First-principles data

Crystal & Space group & Method & net magnetic moment μ [Bohr magnetons per atom] \\
\hline
AlSi$_{6}$ & I4$_{1}$/amd & DFT-r2SCAN & 0.00 \\
PbNi$_{2}$HfO$_{6}$ & R3 & r2SCAN+U & 0.00 \\